Within r2SCAN, an O atom (bonded to 1 In and 2 Ga; 3.40 Å from the defect) at interstitial H (charge -1; as a hydroxyl; nearest metals Ga at 2.3 Å, Ga at 2.5 Å, In at 2.5 Å, Ga at 2.9 Å and In at 3.0 Å) in indium gallium oxide (amorphous, 1 In per 2 Ga) (remark: not checked against measurements; a learned potential made the glass; metals trap two of the electrons, and in HSE06 such forms are almost never as stable as charge +1; includes a lasting rearrangement of the glass; without the cell's charged background, about 0.2 eV higher per unit of positive charge; with the core hole its sign may differ) is found to have an initial-state O 1s core-level binding energy shift relative to the O average in the defect-free film of 0.18 eV and an O 1s BE shift (initial state only, same atom, defective minus pristine) of 0.29 eV. A surface O atom (bonded to 3 Zn, and to Si of the adsorbate; 0.2 Å above the adsorbate-free surface's top heavy atom) beside the adsorbed product of the step SiH2(NEt2)2 → SiH2(NEt2)* + NEt2* on clean wurtzite ZnO(10-10) (adsorption density 0.75 nm⁻²) was studied in PBEsol ΔSCF on r2SCAN+rVV10 geometries (remark: its lab check passed, but had no case like this; the product may have lower forms), where its O 1s core-level binding energy (CLBE, from the surface's pre-adsorption vacuum level, aligned to one measured peak) equals 536.85 eV and its ΔBE(O 1s) vs. the substrate peak equals 1.24 eV. an extra Ni atom in methyl-doped organosilicate glass (SiCOH) at one CH3 to three Si (mean over the most stable site of each cell) was studied in r2SCAN+rVV10 on r2SCAN geometries (remark: not checked against measurements; the glass is a bond-switching model), where its (2+/+) CTL above the VBM equals 1.25 eV, its (+/0) CTL above the VBM equals 3.46 eV and its (0/-) CTL above the VBM equals 5.15 eV. An H atom (of a hydroxyl; nearest O at 0.994 and 1.72 Å; its O has Ga at 1.87 Å (which has 5 O), In at 2.16 Å (6 O)) at interstitial H (charge -1; as a hydroxyl; nearest metals Ga at 2.4 Å, In at 2.6 Å, Ga at 2.8 Å, In at 3.0 Å and In at 3.1 Å) in indium gallium oxide (amorphous, 2 In per 1 Ga) was studied in HSE06 on r2SCAN geometries (remark: such values missed their lab check, which had only other elements; a learned potential made the glass; metals trap two of the electrons, and in HSE06 such forms are almost never as stable as charge +1), where its ²H NMR quadrupolar coupling parameter C_Q equals 0.206 MHz and its electric-field-gradient (EFG) asymmetry η equals 0.07. Within rev-vdW-DF2, MnSn(CO)5Cl3(s) (P21/c molecular crystal with 8 formula units in the primitive unit cell) (remark: this method missed its lab check on differences between like compounds) is found to have a ΔZPVE (solid → vapor) of -2.9 kJ/mol. Within harmonic transition-state theory on RPBE//rev-vdW-DF2, the reaction Rh(hfac)(CO)2* → Rh(CF3C(O)CC(CF3)O)(CO)2* + H* on Rh(211) precovered with 5.6 O per nm² (1.78 nm² cell, hfac: hexafluoroacetylacetonate) (remark: may be too fast, as any rise to the separated fragments isn't counted) is found to have a log10(sr) at 300 °C, with sr the reactive sticking coefficient without blocking by the layer of -24.8. Within TASK on r2SCAN geometries, CdTe (F-43m) with Cl on 3.12% of the Te sites (4.5×10²⁰ cm⁻³) (periodic array of neutral dopants, at the undoped r2SCAN+rVV10 lattice, no spin-orbit coupling) (remark: not checked against measurements; the Fermi level is uncertain; the sampled k-points may miss some valleys) is found to have an EF − E_CBM of 0.841 eV. Within rev-vdW-DF2, SiH2I2 adsorbed on the Si-terminated (011) surface of MnP-type RhSi (axes b < a < c) with 10.1 F per nm² adsorbed beforehand (supercell area of 1.58 nm²) (remark: the surface itself rearranges; the layer rearranges into a lower form than its reference; the layer has a lower arrangement that the search missed; may include a further rebuilding of the surface) is found to have a shortest I-Rh distance (adsorbate I, surface Rh) of 2.75 Å, a longest intra-adsorbate I-Si bond length of 2.59 Å and an intra-adsorbate Si–H bond length of 1.48 Å. Pd/Ag(111) (single adatom, B step, triangular microfacet) was studied in transition-state theory on PBEsol with r2SCAN+rVV10's prefactor (remark: the same calculation in r2SCAN+rVV10 missed its lab check on barriers), where its hopping rate per path for step descent at 25 °C equals 1.5 s⁻¹, its hopping rate per path for step descent at 100 °C equals 370 s⁻¹, its hopping rate per path for step descent at 250 °C equals 200000 s⁻¹ and its hopping rate per path for step descent at 400 °C equals 6.7e+06 s⁻¹. Tungsten in an interstitial position (W_i) in InAlP2 (space group P-4m2, tetragonal) was studied in r2SCAN, where its W–P nearest-neighbour bond length for charge +4 equals 2.37 Å, its W–P nearest-neighbour bond length for charge +3 equals 2.38 Å, its W–Al nearest-neighbour bond length for charge +2 equals 2.63 Å, its W–Al nearest-neighbour bond length for charge +1 equals 2.57 Å and its W–Al nearest-neighbour bond length for charge 0 equals 2.56 Å. The ligand transfer F* + Hhfac → hfac* + HF, which hands hfac to a top Sn atom (originally bonded to 6 F) on (001) facet of SnF4 (1.65 nm² supercell) was studied in RPBE//r2SCAN+rVV10 (remark: r2SCAN+rVV10 missed its lab check on barriers; a higher saddle may lie on the way; a more strongly bound state lies off this path), where its overall activation barrier including product desorption (maximum energy increase from any state to a subsequent one) equals 1.18 eV. An ordered monolayer of the phosphonic acid C12H27O3P (R-PO(OH)2 → RPO3H* + ½ H2, R = dodecyl) on pristine (0001) facet of Ru (4.54 molecules/nm², 2 per cell) was studied in rev-vdW-DF2 (remark: not checked against measurements), where its reaction energy per molecule relative to the uncoated surface and gas-phase molecules (negative = favorable) equals -3.02 eV, its ΔE_rxn per unit area (vs uncoated surface + gas, negative if exothermic) equals -13.7 eV/nm² and its work function of the unfunctionalized surface equals 5.34 eV. The A-type step on the (111) surface of nickel (space group Fm-3m, cubic) (10-fold coordinated Ni atom (neighbors within 2.94 Å) on the stepped (557) surface with 12.0 Å wide terraces and unreconstructed single-layer steps) was studied in PBEsol, where its outward displacement from the bulk position normal to the vicinal surface equals 0.06 Å, its average relative bond-length change Δd/d_bulk equals 0.2 %, its occupied d-band center relative to the Fermi level equals -1.86 eV and its magnetic moment on the atom equals 0.67 Bohr magnetons. Within r2SCAN, an O atom (bonded to 3 Ga; 3.42 Å from the defect) at an O vacancy holding one H (charge -1; as H on metal; the missing O was bonded to 3 Ga; nearest metals Ga at 1.8 Å, Ga at 1.8 Å, Ga at 1.9 Å, Zn at 3.6 Å and Ga at 3.6 Å) in gallium zinc oxide (amorphous, 5 Ga per 1 Zn) (remark: not checked against measurements; a learned potential made the glass; metals trap two of the electrons; without the cell's charged background, about 0.2 eV higher per unit of positive charge; with the core hole its sign may differ) is found to have an initial-state O 1s core-level binding energy shift relative to the O average in the defect-free film of 0.03 eV and an O 1s BE shift (initial state only, same atom, defective minus pristine) of 0.11 eV. the HF* → F* + H* step on Si-terminated NbSi2(10-12) carrying a preadsorbed fluorine density of 16.3 per nm² (supercell area of 1.53 nm²) was studied in rev-vdW-DF2 (remark: the layer has a lower arrangement that the search missed; the barrier may be too high, as the path starts above the reactants' lowest state; the surface itself rearranges; the layer rearranges into a higher form than its reference, and a lower one may exist; may include a further rebuilding of the surface), where its TS F···H distance (bond cleavage) equals 1.17 Å, its ν_imag of the transition state (magnitude, slab frozen) equals 900 cm^-1, its q_ads(TS), net Bader charge equals -0.39 e and its ZPVE correction to the forward barrier height equals -0.14 eV. Within PBEsol on HSE06 geometries, sulfur on the silicon site (SSi) in zinc-blende SiGe (space group F-43m, cubic) (an ordered alloy, charge +1, spin 1/2, about Td symmetry, nucleus: Si with 4 Ge at 2.40 to 2.41 Å, 5.97 Å from the atom with the most spin, mean of 12 alike) (remark: the isotropic part lacks core polarization) is found to have a ²⁹Si isotropic hf coupling (Axx + Ayy + Azz)/3 of -13.7 MHz and a silicon-29 dipolar hyperfine coupling constant (A∥ − A_iso)/2 of -0.62 MHz. Within r2SCAN, N-doped ZnSe (F-43m, 3.4×10²⁰ cm⁻³, 1.56% of Se sites substituted) (neutral dopants arranged periodically, fixed undoped r2SCAN cell, without spin-orbit interaction) (remark: not checked against measurements) is found to have a Fermi energy below the valence band edge for jellium doping of the pure host to the same hole density of 0.091 eV. a 2-atom Ti cluster on hydroxylated monoclinic HfO2(-111), with 2.3 terminal OH and 2.3 bridging OH per nm² (lowest form found, including any reaction with the surface) was studied in PBEsol (remark: the same calculation in r2SCAN+rVV10 missed its lab check; it reacts with the surface, and a lower structure may well be missing), where its per-atom energy with the bulk metal as zero equals 1.87 eV and its per-atom atomisation energy of the adsorbed cluster into gas-phase atoms, leaving the clean slab equals 3.95 eV. Within HSE06-D3(BJ)//r2SCAN+rVV10, the reaction I* + H* → HI(g) (recombinative desorption) at neighbouring atoms of two dimers in one row (Ge-I and Ge-H) on H-terminated Ge(001)-(2×1) except at the reaction site (2.56 nm² supercell) (remark: r2SCAN+rVV10 missed its lab check on barriers; no saddle was found) is found to have an activation barrier of 2.78 eV. Mo(N(CH3)2)4 adsorbed on Mo(321) precovered with 10.8 H per nm² (1.67 nm² cell) was studied in rev-vdW-DF2 (remark: this method missed its lab check on clean surfaces; an adsorbed state may be short-lived), where its coverage-induced change in adsorption energy from the clean surface (positive if weaker) equals 1.40 eV. Within HSE06, interstitial H near the interface of HfO2 on Ge(001) (3.9 Å into the Ge from interface 1, the upper (001) face of Ge against HfO2, bonded to 1 Ge at charge +1, bonded to 1 Ge at charge -1) (remark: one site in one model; this method missed its lab check) is found to have an isotropic 73Ge hyperfine splitting constant of the atom bearing the most spin density, in the 0 charge state of -80.6 MHz. The zirconium–magnesium complex (ZrIn–MgIn) in bixbyite indium oxide (charge state +1, total spin 1/2, In sites with CN = 6 (avg. In–O 2.18 Å) and CN = 6 (avg. 2.19 Å), point group ≈ C1) was studied in HSE06, where its N↑ − N↓ summed over all In atoms equals -0.03 electrons, its N↑ − N↓ summed over all Mg atoms equals -0.01 electrons, its N↑ − N↓ summed over all O atoms equals 1.03 electrons and its N↑ − N↓ summed over all Zr atoms equals 0.00 electrons. An O atom (bonded to 3 In and 1 Zn; 3.66 Å from the defect) at an O vacancy with one H 2.5 Å away (charge -1; as H on metal; the missing O was bonded to 2 In and 1 Ga; the metals nearest to the vacant site are In at 1.4 Å, Ga at 1.6 Å, In at 2.2 Å, In at 3.2 Å and In at 3.5 Å) in amorphous In-Ga-Zn oxide (In:Ga:Zn = 10:1:1) was studied in HSE06 on r2SCAN geometries (remark: such values missed their lab check; a learned potential made the glass; metals trap two of the electrons, and in HSE06 such forms are almost never as stable as charge +1), where its nuclear quadrupole coupling constant C_Q of ¹⁷O equals -4.71 MHz. Within LAK with a full core hole on r2SCAN geometries, an O atom (neighbours Zn at 1.97 Å (which has 4 O), Zn at 2.03 Å (4 O), In at 2.08 Å (5 O), In at 2.15 Å (5 O)) in amorphous In-Ga-Zn oxide (In:Ga:Zn = 1:1:2) (defect-free, quenched sample 8, 1 eV broadening, energy scale calibrated to ZnO's measured peak) (remark: not checked against measurements; a learned potential made the glass) is found to have an absolute height of the 1st of 3 peaks in the oxygen K-edge absorption spectrum of 0.78 Mb, a σ_abs at O K-edge peak 2 of 3 of 0.91 Mb and a photoabsorption cross-section σ at the 3rd of 3 O K-edge peaks of 0.43 Mb.